Simulation summary

| formula | space group | case | functional | remark | result |
|---|---|---|---|---|---|
| gallium monophosphide (GaP) | F-43m | C on P's site at the Ga core of the Lomer edge dislocation, Burgers vector 1/2⟨110⟩, line along ⟨110⟩, glide plane (001), core structure: 5/7 ring, one defect per 15.4 Å of line | HSE06 on r2SCAN geometries | not checked against measurements; the crystal between the cell's cores is strongly sheared | equilibrium charge state q at the dislocation core for EF = E_VBM + Eg/2 -1 e; stable q (bulk site, EF − EV = Eg/2) -1 e |
| carborundum (SiC) | P63mc | As on Si's site at the C core of the Frank partial of vacancy type, 4H polytype, b = 1/4[0001], u = ⟨11-20⟩, stacking-fault plane (0001), lowest-energy core model found, linear defect density 1 per 12.3 Å | HSE06 on r2SCAN geometries | not checked against measurements | equilibrium charge state q at the dislocation core for EF = E_VBM + Eg/2 1 e; stable q (bulk site, EF − EV = Eg/2) 1 e; +1/0 charge-state transition energy at the dislocation core, referenced to the bulk valence band edge 1.84 eV |
| germanium (Ge) | Fd-3m | interstitial Co at the 90° Shockley partial, Burgers vector 1/6⟨112⟩, line along ⟨110⟩, glide plane (111), core structure: glide set, with the double-period reconstruction, one defect per 16.1 Å of line | HSE06 on r2SCAN geometries | not checked against measurements; an electronic state is unsure | equilibrium charge state q at the dislocation core for EF = E_VBM + Eg/2 -1 e; stable q (bulk site, EF − EV = Eg/2) 1 e; +1/-1 charge-state transition energy at the dislocation core, referenced to the bulk valence band edge 0.31 eV |